First-principles data

Sr2NCl (space group R-3m) (on the lattice of Ca2NCl) was studied in GGA-PBEsol (remark: without LO-TO splitting), where its ω$_{max}$(Γ) equals 467 1/cm.